DFT results

interstitial-type O defect near the boundary of non-crystalline Al$_{2}$O$_{3}$ on non-crystalline InGaZn$_{4}$O$_{7}$, 7.0 Å into the amorphous InGaZn4O7 from interface 2, bonded to 1 In + 3 Zn at charge +2, bonded to 1 Ga + 2 In + 1 Zn at charge -2 / r2SCAN (remark: one site in one model; shallow levels aren't counted; the defect moves or rebonds away from this site) / stable charge with the Fermi level at the VBM of amorphous InGaZn4O7: 1 e / stable charge with the Fermi level at the CBM of amorphous InGaZn4O7: -2 e